Calculations on Sc4Pt2CuCd (C2/m) with r2SCAN yield a cell parameter a of 8.130 Å, a unit-cell parameter b of 4.701 Å, a c of 8.121 Å, a theoretical density of 8.453 g/cm³, a mean NN distance of 2.803 Å and an average nearest-neighbor distance around Cd (CN = 8) of 2.940 Å.
Calculations on the neutral In vacancy (V_In) in ZnInNO (No. 26) (supercell of 32 atoms) with PBEsol (remark: doubtful: the moment doesn't fit the electron count, so bands are partly filled on this k-mesh) yield a total spin magnetic moment of the cell of 2.698 μB and a maximum local spin moment of 0.661 μB.
With PBEsol, we obtain for ordered Li2SiSe0.5S2.5 (No. 8) a bulk modulus B_0 of 37 GPa.
With PBEsol, we obtain for a neutral Zr-on-Ti antisite (Zr_Ti) in ScZrTiAl (No. 129) (32-atom supercell, referenced to the pure elements) an E_form of 0.0 eV.
Calculations on Pt at the Ti position (Pt_Ti) in TiAu2 (No. 139) (1 out of 9) with PET-OMat-S (machine-learned potential) yield a substitution energy of 1.8 eV.
Calculations on Nb at the Ta position (Nb_Ta) in TaIr (No. 141) (1 out of 18) with optB86b-vdW (remark: doubtful: it includes the strain energy of another functional's geometry) yield a substitution energy of 0.1 eV.
Calculations on a neutral Mg-on-Cd antisite (Mg_Cd) in ordered Mg0.5Cd0.25Zn0.25Te (No. 160) (32-atom supercell, referenced to the pure elements) with r²SCAN+SOC (remark: doubtful: it includes the strain energy of another functional's geometry) yield an E_form of -1.0 eV.
With HSE06, we obtain for Se substituting for O (site 4 of 11) in Bi4Ta2O11 (P-1) (1 in 22) a substitution energy of 3.4 eV.
With vdW-DF-cx, we obtain for TiPt4 (No. 74) an average DOS within approximately ±0.2 eV of the Fermi level of 0.669 states/eV per atom.
With r2SCAN, we obtain for Y at the Ca position (Y_Ca) (site 2 of 3) in Ca3Gd4O9 (No. 146) (1 out of 6) (remark: doubtful) a total spin magnetic moment of the cell of 55.12 μB and a maximum local spin moment of 6.899 μB.
With r2SCAN, we obtain for La at the Hf position (La_Hf) (15-fold site) in Hf5Si3 (No. 162) (1 out of 30) an average DOS within approximately ±0.4 eV of the Fermi level of 0.463 states/eV per atom.
With HSE06, we obtain for MgB2C2(001) surface (No. 58) (film 6.9 angstroms in thickness) an E_vac − E_VBM of 5.3 eV.
With r²SCAN+SOC, we obtain for LaSc2Al3(110) surface (No. 123) (film 12.2 angstroms in thickness) an average DOS within approximately ±0.2 eV of the Fermi level of 0.529 states/eV per atom.
Calculations on Sn at the Ge position (Sn_Ge) in MgYGe (No. 139) (1 out of 10) with r²SCAN+SOC (remark: doubtful: it includes the strain energy of another functional's geometry) yield a substitution energy of 0.4 eV.
With PBEsol, we obtain for Ta substituting for Ti in L12 TiPt3 (Pm-3m) (1 in 8) a substitution energy of 1.0 eV.
With PET-OMat-S (machine-learned potential), we obtain for TiNbCoSi2 (No. 12) a bulk modulus B_0 of 185 GPa.